Calculated properties

an adatom of Cl on free-standing puckered monolayer GeSe was studied in r2SCAN+rVV10 + SOC (remark: such values missed their lab check), where its transition level above valence band (+1/-1) equals 0.44 eV, its transition level below conduction band (+1/-1) equals 1.13 eV and its transition level relative to the vacuum level (+1/-1) equals -4.53 eV. Within DFT (r2SCAN), an O atom (bonded to 2 Ga and 1 Zn; 3.19 Å from the defect) at an O vacancy holding one H (charge +1; as H on metal; the missing O was bonded to 2 Ga and 1 Zn; nearest metals Ga at 1.7 Å, Zn at 2.1 Å, Ga at 2.4 Å, Zn at 3.5 Å and Zn at 3.6 Å) in amorphous In-Ga-Zn oxide (In:Ga:Zn = 1:1:2) (remark: not checked against measurements; a learned potential made the glass; without the cell's charged background, about 0.2 eV higher per unit of positive charge; with the core hole its sign may differ) is found to have an initial-state O 1s binding-energy shift (relative to its element's mean in the defect-free film) of 0.65 eV and an initial-state O 1s binding-energy shift (relative to the same atom without the defect) of 0.12 eV. Within RPBE//rev-vdW-DF2, the reaction RuCp2* → Ru(cyclo[CCHCHCHCH])(Cp)* + H* on Ru(10-15) precovered with 8.9 NH per nm² (1.69 nm² of surface per periodic cell) (remark: the reactant is unbound in this method, so this means little) is found to have an activation barrier from the adsorbed reactant of 0.96 eV. Within r2SCAN molecular dynamics, the recoil ejection of O from the surface of fluorinated monoclinic HfO2(001), with 7.6 bridging F per nm² (kick 50° from the outward normal at a random open azimuth to the O atom, which has 2 O-Hf bonds to the surface and lies 0.21 Å below the highest atom, 1.06 nm² cell at 0 K, one trajectory after a recoil of 16.74 eV) is found to have a greatest force pulling the O back of 5.32 eV/Å, a rise of the O at the greatest force of 1.03 Å, an angle of its flight from the normal (as the O comes clear) of 70 degrees, a kinetic energy of its lateral motion (as the O comes clear) of 5.12 eV, a kinetic energy of the slab (as the O comes clear) of 0.70 eV and a largest displacement in the slab (as the O comes clear) of 0.30 Å. A Ge–Si defect pair (GeZr–SiZr) in monoclinic zirconium(IV) oxide (P2_1/c) (charge -1, spin 1/2, about C1 symmetry, nucleus: O with 3 Zr at 2.12 to 2.19 Å, 2.57 Å from the atom with the most spin) was studied in r2SCAN on HSE06 geometries (remark: this charge is never the stable one; in a test radical the isotropic part was over 25% off the all-electron value), where its isotropic ¹⁷O hyperfine coupling a equals -76.8 MHz and its axial ¹⁷O hyperfine coupling b (A∥ = a + 2b) equals -13.5 MHz. the reaction AlH(CH3)2* → AlH(CH3)* + CH3* on Al/Sc-terminated Al3Sc(111) precovered with 2.5 Me-amd per nm² (2.03 nm² cell, Me-amd: N,N'-dimethylacetamidinate) was studied in optB88-vdW//rev-vdW-DF2 (remark: the same calculation in rev-vdW-DF2 missed its lab check on clean surfaces' barriers; the barrier may be too high, as the path starts above the reactants' lowest state; the surface itself rearranges; the layer rearranges into a higher form than its reference, and a lower one may exist; the clean surface's cell may differ in width), where its energy of the transition state less that on the clean surface, both relative to the gas equals 0.21 eV. Within rev-vdW-DF2//r2SCAN+rVV10, the reaction SnH3* + H* → SnH2* + H2(g) (elimination from an adsorbed fragment; the group's H leaves with the other site's H) at the two atoms of one dimer (Ge-SnH3 and Ge-H) on otherwise hydrogen-terminated Si(001)-2×1 surface (calculated in a cell of 2.36 square nanometers) (remark: not checked against measurements; the path ends above the lowest product, and the step's own rise may be far lower; the path's product lies well above the lowest) is found to have an overall barrier (largest rise from any state to a later one, desorption included) of 1.41 eV. Within r2SCAN ΔSCF on r2SCAN+rVV10 geometries, a Ga atom (in CH3Ga; bonded to C, and to 4 O of the surface) of the adsorbed product of the step O-H* + O-GaMe2* → (O)2GaMe* + CH4 (earlier: GaMe3 binds at O-H and loses Me as CH4) on hydroxylated rutile SnO2(110), with 4.7 terminal OH and 4.7 bridging OH per nm² (coverage 0.78 per nm²) (remark: its lab check passed, but had no case like this; its calibration, in a metal, may not carry over; the product may have lower forms) is found to have a core-level Ga 2p3/2 binding energy (from the vacuum level of the adsorbate-free surface, calibrated to one measured line) of 1123.11 eV.